DFT results

crystal; space group; case; method; remark; mean electron effective mass [electron masses]
triclinic Tl2GeSe3; P-1, No. 2; (001) in-plane biaxial strain of +0.75%; DFT (r2SCAN); doubtful; 0.46
Ba2MgSO6; Fm-3m; -; DFT (PBEsol); -; 0.35
orthorhombic SnBrI; Pnma, No. 62; at the lattice parameters of SnClI; hybrid DFT (HSE06); doubtful; 0.31
rhombohedral InCsS2; R-3m, No. 166; -; LAK; -; 0.26
rhombohedral ZnAgSeH; R-3m, No. 166; -; DFT (r2SCAN); doubtful; 0.32
monoclinic In2TlRbCl4; P2/m, No. 10; -; DFT (r2SCAN); doubtful; 0.42
cubic CuBGe4N4; P-43m, No. 215; -; DFT (PBEsol); -; 0.45
urea (CH4N2O); -; under 1 GPa; HISS; -; 0.80
triclinic C16H48Ge4Al2P2; P-1, No. 2; -; r2SCAN+D3(BJ); -; 3.77
rhombohedral cadmium cyanamide (CdCN2); R-3m, No. 166; -; DFT (r2SCAN); -; 0.67
monoclinic TaNO; C2/m, No. 12; [100]–[010] shear strain: +0.75%; DFT (PBEsol); -; 1.17
triclinic Bi2SO5; P1, No. 1; -; DFT (r2SCAN); -; 0.76